r²SCAN molecular dynamics run on bare β-Si3N4(10-10) after 2 N → 3 O substitution at 3.0 nm⁻², recoil ejection of SiO from the surface, outward-normal kick to the whole SiO group incl. shared ligands, 1 Si-N, 2 Si-O and 1 O-Si bonds to the surface, Si 1.04 Å below the highest atom, 1.32 nm² cell, 0 K (remark: not checked against measurements) finished: outward translational energy of desorbed SiO (estimated, 20.83 eV recoil) = 0.32 eV, outward translational energy of desorbed SiO (estimated, 21.98 eV recoil) = 1.00 eV